[DFT (r2SCAN)] amorphous In-Zn mixed oxide with a molar In-to-Zn ratio of 1:2, Zn atom (bonded to 4 O; 2.89 Å from the defect) at an O vacancy holding one H (charge +1; as H on metal; the missing O was bonded to 3 Zn; nearest metals Zn at 1.7 Å, Zn at 1.8 Å, Zn at 2.7 Å, Zn at 2.9 Å and Zn at 3.2 Å) (remark: not checked against measurements; a learned potential made the glass; without the cell's charged background, about 0.2 eV higher per unit of positive charge; with the core hole its sign may differ): Zn 1s BE shift (initial state only) vs. mean Zn BE of the defect-free film = -0.01 eV, initial-state zinc 1s core-electron binding energy minus that of the same atom without the defect = 0.17 eV